DFT results

Within transition-state theory on HSE06-D3(BJ)//r²SCAN+rVV10, the etch step (*O)2SiF2 + CH3F(g) → (*O)SiF3 + *OCH3 (CH3F breaking the Si-O back bond; once the site has reacted with 1 HF) on hydroxylated (101) face of α-cristobalite (SiO₂) bearing 4.9 Q³ silanols per nm² (simulation cell of 1.63 nm²) (remark: r2SCAN+rVV10 missed its lab check on barriers) is found to have a log10 of the rate of crossing the barrier in s⁻¹ (from the gas at 1 Torr, per free site, 25 °C) of -39.0, a log10 of the rate of crossing the barrier in s⁻¹ (from the gas at 1 Torr, per free site, 250 °C) of -21.4, a log10 of the rate of crossing the barrier in s⁻¹ (from the gas at 1 Torr, per free site, 600 °C) of -11.9, a log10 of the rate constant of crossing the barrier in s⁻¹ (from the adsorbed state, 25 °C) of -35.4, a log10 of the rate constant of crossing the barrier in s⁻¹ (from the adsorbed state, 250 °C) of -15.3 and a log10 of the rate constant of crossing the barrier in s⁻¹ (from the adsorbed state, 600 °C) of -4.6.

One H2 molecule in amorphous fluorinated silicon oxide (SiOF) with 7 at.% fluorine (simulation cell Si₃₆F₈O₆₈) (saddle-point configuration at one amorphous cell's Si8O8 ring bottleneck, nearest atom 2.4 Å from the center in the gas-free matrix, minimum penetrant–matrix distance H–O 2.51 Å) was studied in r²SCAN+rVV10 (remark: the glass is a bond-switching model), where its Bader charge of the molecule equals 0.01 e, its bond length in the molecule equals 0.741 Å, its largest displacement of an atom of the glass equals 0.21 Å and its strain energy of the glass equals 0.05 eV.

The reaction SiH4 → SiH3* + H* (opening one of the surface's Si-Si bonds) on H-terminated Si(110) (one H per top-layer Si atom) (surface cell area 1.25 nm², p = 10 Pa) was studied in transition-state theory on r²SCAN+rVV10 (remark: this method missed its lab check on sticking probabilities; with estimated vibrations), where its log10 of the prefactor of the reaction from the adsorbed state in s⁻¹ (250 °C) equals 11.2 and its log10 of the rate constant of the reaction from the adsorbed state in s⁻¹ (250 °C) equals -12.9.

a two-atom system of uncharged O and Ta in free space (state: lowest found, energy reference: free atoms) was studied in scalar-relativistic PBE0 (remark: not checked against measurements; lacks spin-orbit coupling, which matters here), where its interaction energy (1.4 Å apart) equals -4.145 eV and its interaction energy (1.5 Å apart) equals -6.671 eV.

amorphous In-Ga oxide (In:Ga = 3:1) (defect-free) was studied in HSE06 ΔSCF on r²SCAN geometries (remark: such values missed their lab check; a learned potential made the glass), where its change in the mean binding-energy difference O 1s less Ga 2p (relative to crystalline β-Ga2O3, mean over 4 quenched samples) equals -0.39 eV, its change in the mean binding-energy difference O 1s less Ga 2p (relative to crystalline β-Ga2O3, lowest of 4 quenched samples) equals -0.46 eV, its change in the mean binding-energy difference O 1s less Ga 2p (relative to crystalline β-Ga2O3, highest of 4 quenched samples) equals -0.33 eV, its scatter (1σ) of the change in the mean binding-energy difference O 1s less Ga 2p (over 4 quenched samples) equals 0.06 eV, its change in the mean binding-energy difference O 1s less In 3d (relative to crystalline In2O3, mean over 4 quenched samples) equals -0.04 eV and its change in the mean binding-energy difference O 1s less In 3d (relative to crystalline In2O3, lowest of 4 quenched samples) equals -0.09 eV.

Within CCSD(T)//ωB97X-D3(BJ), the dipolar dissociation (DD) channel e⁻ + Bi(SiH₃)₂ → [SiH₃]⁻ + [Bi(SiH₃)]⁺ + e⁻ (gas phase) (remark: not checked against measurements) is found to have a thermochemical threshold energy at 0 K of 8.06 eV.

Within ωB97M-V/C-PCM//B3LYP-D4, Si–N bond rupture in the Si(OSiH₃)(NH₂)₂-NHSiH₃ cluster model of silicon oxynitride on reaction with H2O in aqueous medium (pure water, 3 explicit water molecules added, via the associative pathway) (remark: this method missed its lab check; ωB97M-V's Si-N barriers are far below those from measured etch rates) is found to have a Gibbs energy barrier at 25 °C (largest rise from the reactants or any minimum reached first) of 86.5 kJ/mol and a log10 of the Eyring rate per bond in s⁻¹ (25 °C, in pure water) of -2.4.

Within r²SCAN-D4//PBE0-D3(BJ), the gas-phase reaction NbEt5 + H2O → NbEt4(OH) + C2H6 (remark: not checked against measurements; the barrier from the reactants' complex may be much higher) is found to have an activation enthalpy at 298 K (one step, from separated reactants) of 8.7 kJ/mol.